Calculated properties

Within PET-OMAD-S (machine-learned potential), HfSb2 (space group P4/nmm) is found to have an energy of formation of -0.4 eV per atom. SrAg2Ga (space group No. 166) was studied in DFT-PBEsol, where its energy of formation equals -0.3 eV per atom.